First-principles data

SevenNet-l3i5 (machine-learned potential) gives NbSnBa₂O₆ [No. 123] a bulk modulus K of 114 GPa.

In experiments on unstrained RuAl (Pm-3m), the bulk modulus is 208 GPa. LDA predicts that B2 RuAl [Pm-3m] (on the lattice of RuGa) has a bulk modulus K of 219 GPa.

MACE-MPA-0 (machine-learned potential) predicts that SnSi4C5 [I-4m2] has a bulk modulus K of 195 GPa.

SevenNet-0+D3(BJ) (machine-learned potential) predicts that LiNaTa2O6 [R3] has a bulk modulus K of 117 GPa.